Task: estimate the MACE-MPA-0 (machine-learned potential) result for Cr4 V1 Zr1 [F-43m, cubic].
Answer: vt (polycrystal) 2.335 km/s and Debye temperature from elastic constants 326.4 K

Q: What does PBEsol give for Bi2S2Se [Immm]?
A: The vt (polycrystal) is 1.434 km/s and the Debye temperature from elastic constants is 155.5 K.

Task: estimate the PBEsol result for Ga4 Nb3 Ni4 Ta1 [P-43m, cubic].
Answer: vt (polycrystal) 3.203 km/s and Debye temperature from elastic constants 428.3 K

Task: estimate the PBEsol result for Al2 As2 Ga3 P3 [R3m, rhombohedral].
Answer: vt (polycrystal) 3.421 km/s and Debye temperature from elastic constants 408.6 K

Task: estimate the HSE06 result for Ca1 Ir1 Mn1 Si2 [I-4m2, tetragonal].
Answer: vt (polycrystal) 3.212 km/s and Debye temperature from elastic constants 411.9 K

Q: What does PBEsol give for Ag2InAlS2Se2 [C2]?
A: The vt (polycrystal) is 1.797 km/s and the Debye temperature from elastic constants is 209.9 K.

Q: What does PBEsol give for Ca1 K1 Sb1 [P4/nmm, tetragonal]?
A: The vt (polycrystal) is 1.832 km/s and the Debye temperature from elastic constants is 180.9 K.

Q: What does r2SCAN give for Ge2 Si3 [Imma, orthorhombic]?
A: The vt (polycrystal) is 4.218 km/s and the Debye temperature from elastic constants is 501.8 K.

Q: What does PBEsol give for Ca1 O4 W1 [I41/amd, tetragonal]?
A: The vt (polycrystal) is 2.253 km/s and the Debye temperature from elastic constants is 305.7 K.
As measured, Ca1 O4 W1 (tetragonal, I41/a) has a transverse speed of sound of 2.466 km/s (293 K, Hill average of measured adiabatic single-crystal elastic constants) and a Debye temperature of 349.1 K (293 K, from elastic constants, Hill average of measured adiabatic single-crystal elastic constants).

Q: What does SG4 give for Al1 As1 In2 P2 [I-4m2, tetragonal]?
A: The vt (polycrystal) is 2.680 km/s and the Debye temperature from elastic constants is 307.8 K.

Task: estimate the PBEsol result for MgSbSe2I [C2/m].
Answer: vt (polycrystal) 1.984 km/s and Debye temperature from elastic constants 218.8 K

Task: estimate the MACE-MPA-0 (machine-learned potential) result for Bi3 Co4 Mn3 Ru2 [Imm2, orthorhombic].
Answer: vt (polycrystal) 2.141 km/s and Debye temperature from elastic constants 289.7 K